First-principles data

crystal & case & method & remark & result \\
\hline
amorphous HfO$_2$ surface with an OH density of 6.7 nm⁻² & tris(methylcyclopentadienyl)yttrium adsorbed on a full inhibitor layer of aniline (bound by aniline + OH* → C6H6N* + H2O; 4.2 per nm²), less one molecule per cell,, surface cell area 1.19 nm² & transition-state theory on ωB97M-V//r²SCAN+rVV10 & not checked against measurements; one patch of a glass that a learned potential made; with estimated vibrations & Arrhenius activation energy of molecular desorption (250 °C) 1.05 eV; log10 of the rate constant of molecular desorption in s⁻¹ (150 °C) 5.7; log10 of the rate constant of molecular desorption in s⁻¹ (250 °C) 8.1; log10 of the rate constant of molecular desorption in s⁻¹ (350 °C) 9.7 \\
Ru (0001), bare & reaction Ru(EtCp)2 → C14H17Ru* + H* (by C-H scission; Ru(EtCp)2 = bis(ethylcyclopentadienyl)ruthenium) at a full inhibitor layer of benzoic acid (bound by PhCOOH → C7H5O2* + ½ H2; 1.9 per nm²), less one molecule per cell,, A = 1.57 nm², P = 10 Pa & transition-state theory on rev-vdW-DF2//r²SCAN+rVV10 & not checked against measurements; an unconfirmed saddle; no path to this product was searched; the inhibitors move aside, over an unknown barrier; with estimated vibrations & log10 of the reverse rate constant in s⁻¹ (250 °C) -4.5 \\
clean TiN(100) surface & reaction Ru(chd)(CO)3 → Ru(chd)(CO)2* + CO* (Ru(chd)(CO)3 = tricarbonyl(1,3-cyclohexadiene)ruthenium) at a full inhibitor layer of 3-hexyne (bound by hexyne → C6H9* + ½ H2; 2.8 per nm²), A = 1.78 nm², P = 10 Pa & transition-state theory on optB88-vdW//r²SCAN+rVV10 & not checked against measurements; from a constrained structure, not a true saddle; with estimated vibrations & Arrhenius activation energy of the reaction from the adsorbed state (250 °C) 1.29 eV; log10 of the rate constant of the reaction from the adsorbed state in s⁻¹ (250 °C) 0.7; log10 of the reverse rate constant in s⁻¹ (250 °C) 11.2; log10 of the forward rate per site in s⁻¹, ignoring the reverse reaction (250 °C) -8.2 \\
Cu (111), bare & reaction [C6H5FN]* + HfCl4 → Cl* + [C6H5FN]HfCl3 at a full inhibitor layer of FC6H4NH2 (bound by FC6H4NH2 → C6H5NF* + ½ H2; 5.4 per nm²), less one molecule per cell,, A = 1.48 nm², P = 10 Pa & transition-state theory on r²SCAN+rVV10 & not checked against measurements; a lower path may exist; from a constrained structure, not a true saddle; the top may be a constrained point on the way into the layer; with estimated vibrations & Arrhenius activation energy of the reaction from the adsorbed state (250 °C) 1.24 eV; log10 of the prefactor of the reaction from the adsorbed state in s⁻¹ (250 °C) 13.5; log10 of the rate constant of the reaction from the adsorbed state in s⁻¹ (250 °C) 1.6; log10 of the reaction probability per collision (250 °C) -11.3 \\
W (110), bare & reaction HfCp(NMe2)3 → Hf(C5H5)(NMe2)2* + NMe2* (HfCp(NMe2)3 = (cyclopentadienyl)tris(dimethylamido)hafnium) at a full inhibitor layer of butyltrihydroxysilane (bound by Si(nBu)(OH)3 → SiC4H11O3* + ½ H2; 5.4 per nm²), surface cell area 1.48 nm² & r²SCAN+rVV10 & not checked against measurements; a surface atom is drawn up, over an unknown barrier; from a constrained structure, not a true saddle & transition-state energy (relative to the separated reactants) 10.76 eV; activation barrier (from the adsorbed state) 11.31 eV; shift of the transition-state energy by the inhibitor (inhibited less uninhibited surface, each at its best site) 13.73 eV \\
amorphous SiO$_2$ surface with an OH density of 4.1 nm⁻² & reaction Co(CO)3(NO) → Co(CO)2(NO)* + CO at a full inhibitor layer of (dimethylamino)trimethylsilane (bound by SiMe3(NMe2) + H* → SiC3H9* + C2H7N; 2.8 per nm²), less one molecule per cell,, A = 1.45 nm², P = 10 Pa & transition-state theory on r²SCAN+rVV10 & not checked against measurements; from a constrained structure, not a true saddle; one patch of a glass that a learned potential made; the slab has a lower form; with estimated vibrations & log10 of the net rate per site in s⁻¹, ignoring competing reactions (150 °C) -13.2; log10 of the net rate per site in s⁻¹, ignoring competing reactions (250 °C) -10.5; log10 of the net rate per site in s⁻¹, ignoring competing reactions (350 °C) -8.7 \\